| formula | symmetry | case | method | result |
|---|---|---|---|---|
| Zr2V2C3 | C2/m | - | r2SCAN meta-GGA | electrical resistivity of a square nanowire 8 nm wide at 300 K (r2SCAN, with any SOC correction) 67.7 micro-ohm cm; Drude relaxation time at 300 K 16.3 fs; electrical resistivity due to phonon scattering at 77 K in the Ziman approximation, using r2SCAN with any correction for spin-orbit interaction 2.84 micro-ohm cm; r2SCAN plasma frequency 2.84 eV; (1/ρ)(dρ/dT) of the phonon-limited resistivity at 300 K in r2SCAN with any SOC correction 0.456 % per K; maximum-to-minimum directional resistivity ratio from r2SCAN with any spin-orbit coupling correction 1.97 |
| Al4CuNi | P4/mmm | spin-orbit: if heavy | r2SCAN meta-GGA | electrical resistivity of a square nanowire 8 nm wide at 300 K (r2SCAN, with any SOC correction) 15.1 micro-ohm cm; charge-carrier thermal conductivity κ_e (300 K) 145 W/m-K |
| ordered Mg0.5Zn0.5TiAl2 | Pmmm | spin-orbit: if heavy | r2SCAN meta-GGA | electrical resistivity of a square nanowire 8 nm wide at 300 K (r2SCAN, with any SOC correction) 22.1 micro-ohm cm |
| LiCu2Zn2Al7 | P4/mmm | spin-orbit: if heavy | r2SCAN meta-GGA | electrical resistivity of a square nanowire 8 nm wide at 300 K (r2SCAN, with any SOC correction) 10.5 micro-ohm cm |
| Fe4Co4GaAl4Si3 | P-43m | spin-orbit: if heavy | r2SCAN meta-GGA | electrical resistivity of a square nanowire 8 nm wide at 300 K (r2SCAN, with any SOC correction) 29.7 micro-ohm cm |
| cubic Laves phase Be2Cu | - | spin-orbit: if heavy | r2SCAN meta-GGA | electrical resistivity of a square nanowire 8 nm wide at 300 K (r2SCAN, with any SOC correction) 22.2 micro-ohm cm |
| AlFe5Si4 | P4/mmm | - | r2SCAN meta-GGA | electrical resistivity of a square nanowire 8 nm wide at 300 K (r2SCAN, with any SOC correction) 15.5 micro-ohm cm; Drude momentum relaxation time of electrons at 300 K in r2SCAN, with any spin-orbit coupling correction included 65.5 fs; electrical resistivity due to phonon scattering at 77 K in the Ziman approximation, using r2SCAN with any correction for spin-orbit interaction 0.33 micro-ohm cm; plasma frequency (r2SCAN, with any SOC correction) 4.11 eV; (1/ρ)(dρ/dT) of the phonon-limited resistivity at 300 K in r2SCAN with any SOC correction 0.445 % per K; maximum-to-minimum directional resistivity ratio from r2SCAN with any spin-orbit coupling correction 1.74 |
| MgScB4 | P6/mmm | spin-orbit: if heavy | r2SCAN meta-GGA | electrical resistivity of a square nanowire 8 nm wide at 300 K (r2SCAN, with any SOC correction) 20.3 micro-ohm cm |
| Al2PdRu | P4/mmm | spin-orbit: if heavy | r2SCAN meta-GGA | electrical resistivity of a square nanowire 8 nm wide at 300 K (r2SCAN, with any SOC correction) 24.0 micro-ohm cm |
| ZrScN2 | P6_3/mmc | spin-orbit: if heavy | r2SCAN meta-GGA | electrical resistivity of a square nanowire 8 nm wide at 300 K (r2SCAN, with any SOC correction) 38.8 micro-ohm cm |